Calculated properties

When neutral V_Cu (10-fold site) in Cu8 Ni4 Y1 in C2/m (26-atom cell, from the pure elements) is calculated with r²SCAN+rVV10, the defect formation energy is 1.42 eV.
When Ga substituting for Cd in KNaCdSnS4 in I-4 (1 in 4) is calculated with HSE06, the calculated largest eigenvalue gap in the neighborhood of the Fermi level is 2.863 eV and the calculated electronic gap between occupied and empty levels is 0.000 eV.
When B substituting for C in V3GaC in Cmcm (1 in 6) is calculated with HSE06, the substitution energy is 0.74 eV.
We ran HSE06 on C1 N2 O2 Y2 (11-20) in P-3m1 (5.5 Å film) and found that its calculated direct gap Eg,dir is 3.713 eV.
When Ce3 S8 Sn1 in Pm-3m is calculated with LDA, the average DOS within approximately ±0.4 eV of the Fermi level is 0.747 states/eV per atom.
When rhombohedral BiFeO3 in R3c is calculated with PBEsol+DMFT, the largest persistent d-electron local moment in the paramagnet is 4.684 μB and the largest instantaneous d-electron local moment is 4.713 μB.
When Ba9 Ga4 (101) in I4/m (10.4 Å film) is calculated with BEEF-vdW (remark: doubtful: it includes the strain energy of another functional's geometry), the surface energy γ is 0.34 J/m².
We ran r2SCAN on Ir5 Mo1 (010) in C2/m (5.8 Å film) and found that its average distance from each atom to its closest neighbor is 2.635 Å, its distance between the top and bottom atomic planes of the slab is 3.758 Å and its shortest interatomic distance d_min is 2.599 Å.
We ran PBEsol on a (110) film of TiNbVIr (about 13 Å thick, with Ru for the outermost Ir) and found that its work function Φ is 4.47 eV.
We ran PBEsol on neutral V_Pd in Cu3 In2 Pd1 Zr2 in P-4m2 (32-atom cell) and found that its average DOS within approximately ±0.4 eV of the Fermi level is 0.313 states/eV per atom.
We ran MS-B86bl on Pt_Zn in 2H-ZnS (1 in 18) and found that its net spin magnetic moment per cell is 1.998 μB and its largest local magnetic moment (spin contribution) is 0.922 μB.
We ran r2SCAN on Co1 Cu4 Ni1 Pt1 in C2/c and found that its magnetic moment is 0.36 μB per atom.